Calculated properties

Formula	Space group	Method	Remark	Formation enthalpy [eV per atom]
InAl4N3As2	I-4m2	r2SCAN	-	-0.76
BaPd3Ga2	P6/mmm	BEEF-vdW	-	-0.74
Ca2PtZn	Amm2	r2SCAN+SOC	-	-0.67
Hf2InPd	P4/mmm	WC	-	-0.43
Rb2KTlI4	P2/m	LAK	doubtful: it includes the strain energy of another functional's geometry	-1.63
AgCsPo	P4/nmm	PBEsol	-	-0.47
Sc3InAlN5	I4mm	LDA	-	-1.67
N6TiW5	P-6m2	r2SCAN	-	-0.49
GeRuTi	P63/mmc	HSE06	doubtful: it includes the strain energy of another functional's geometry	-0.67
PbSr2Te4Zn	P2/m	PET-OMAD-S (machine-learned potential)	-	-0.90
Cd5ZnS4Se2	Cm	mBEEF	doubtful: it includes the strain energy of another functional's geometry	-0.74
MgGe4O9	C2	BLYP+D3(BJ)	-	-1.79
Ba4O3Te	Pm-3m	HSE06	doubtful: it includes the strain energy of another functional's geometry	-1.92
Ge4Sn	C2/m	LDA	doubtful: it includes the strain energy of another functional's geometry	0.03
AlKS4Zn2	I-42m	PBEsol	-	-0.92
AsLa2Ni2Si	P-6m2	r2SCAN	-	-0.96